We ran HSE on CdHg2Te3 (space group F222, no. 22) (remark: doubtful: it includes the strain energy of another functional's geometry) and found that its formation enthalpy is -0.07 eV/atom.
When ordered Sn0.5Si0.5O2 (space group P63mc, no. 186) is calculated with LDA (remark: doubtful: it includes the strain energy of another functional's geometry), the formation enthalpy is -2.24 eV/atom.
We ran rMS-RPBEl on ScSe (space group P-6m2) (remark: doubtful: it includes the strain energy of another functional's geometry) and found that its formation enthalpy is -1.49 eV/atom.
We ran PET-OMat-S (machine-learned potential) on PbSnTe2 (space group R3m, no. 160) and found that its formation enthalpy is -0.32 eV/atom.
When Cd3SnAt8 (space group Pm, no. 6) is calculated with rVV10, the formation enthalpy is -0.59 eV/atom.
We ran r2SCAN+SOC on Zr2AlSi2 (space group Immm) (remark: doubtful: it includes the strain energy of another functional's geometry) and found that its formation enthalpy is -0.80 eV/atom.
We ran RPA@r2SCAN on Hf5Al (space group P-62m, no. 189) and found that its formation enthalpy is -0.11 eV/atom.
We ran r2SCAN+rVV10 on ordered Sn0.4Si0.2Ge0.4 (space group Cm, no. 8) (remark: doubtful: it includes the strain energy of another functional's geometry) and found that its formation enthalpy is 0.09 eV/atom.
When Mg6RhAg2 (space group P-3m1) is calculated with HSE (remark: doubtful: it includes the strain energy of another functional's geometry), the formation enthalpy is -0.23 eV/atom.
When SrN (space group C2/m, no. 12) is calculated with LDA (remark: doubtful: it includes the strain energy of another functional's geometry), the formation enthalpy is -0.82 eV/atom.
When Rb2WClI3Br2 (space group Cm) is calculated with optB88-vdW (remark: doubtful: it includes the strain energy of another functional's geometry), the formation enthalpy is -1.23 eV/atom.
When InAlGa3BP6 (space group Cm, no. 8) is calculated with GGA-PBEsol, the formation enthalpy is -0.25 eV/atom.
When MgCd2SSe2 (space group Cmc21, no. 36) is calculated with GGA-PBEsol, the formation enthalpy is -0.83 eV/atom.
When Au4Ag5In (space group C2/m, no. 12) is calculated with GGA-PBEsol, the formation enthalpy is -0.09 eV/atom.
When MgHgZn2Se3S (space group Cm) is calculated with PBEsol+D3(BJ) (remark: doubtful: it includes the strain energy of another functional's geometry), the formation enthalpy is -0.65 eV/atom.
We ran GGA-PBEsol on ScZrRuFe (space group F-43m, no. 216) and found that its formation enthalpy is -0.39 eV/atom.